Q: What does r2SCAN meta-GGA give for Au8In3Ga2 (C2/m)?
A: The shortest Au–Ga distance is 2.56 Å and the shortest Au–In distance is 2.81 Å.

Task: estimate the r2SCAN meta-GGA result for tetragonal Ca2MnPt4Si3 (P-4m2).
Answer: bulk elastic modulus 130 GPa

Q: What does r2SCAN meta-GGA give for Y2WO6 (P212121)?
A: The binding energy per atom relative to free atoms (SOC included) is 6.94 eV atom⁻¹.

Task: estimate the r²SCAN+rVV10 result for rhombohedral CaCo (R-3m).
Answer: wavelength of the reflectance dip 390 nm and reflectance at the dip 40 %

Q: What does r2SCAN meta-GGA give for tetragonal LaGa2Al2 (I4/mmm)?
A: The spectral extent of optical hyperbolicity is 0.00 eV and the average imaginary part of the interband relative permittivity (800–2500 nm) is 36.

Task: estimate the r²SCAN+U result for trigonal ScInW2O8 (P-3m1).
Answer: electron effective mass 1.40 m_e

Q: What does r2SCAN meta-GGA give for LaSc2Zr (P4/mmm)?
A: The formation energy per atom is 0.1 eV atom⁻¹.

Task: estimate the HSE06 hybrid DFT result for monoclinic LiSbBr6 (C2/m).
Answer: calculated smallest valence-to-conduction band separation at the same k-point 1.62 eV, calculated band gap in the presence of spin-orbit coupling 1.54 eV and calculated lowest direct energy gap with spin–orbit effects 1.57 eV

Task: estimate the r2SCAN meta-GGA result for orthorhombic Rh5AuZn6 (Immm).
Answer: spectral extent of optical hyperbolicity 0.00 eV and average imaginary part of the interband relative permittivity (800–2500 nm) 21

Q: What does r2SCAN meta-GGA give for Ti2ZnAl3 (Cmmm)?
A: The reflectance (λ = 450 nm) is 47 %, the reflectance (λ = 550 nm) is 55 %, the reflectance (λ = 633 nm) is 56 % and the reflectance (λ = 650 nm) is 56 %.

Q: What does r²SCAN+rVV10 give for Sb4SiTe7 (P-3m1)?
A: The 5s orbital population per Sb atom (occupied states) is 1.9, the occupied Sb 5s band centre relative to the VBM is -9.32 eV, the 5p orbital population per Sb atom (occupied states) is 2.8, the 3p orbital population per Si atom (occupied states) is 2.2, the 5s orbital population per Te atom (occupied states) is 1.9 and the occupied Te 5s band centre relative to the VBM is -11.58 eV.

Q: What does r2SCAN meta-GGA give for triclinic K4Nb2Si8O23 (P-1)?
A: The modulus of rigidity (G) is 37.9 GPa, the E is 91.5 GPa, the ν is 0.21, the crystal density is 2.90 g/cm^3, the bulk modulus is 50.2 GPa and the universal anisotropy index A^U is 0.51.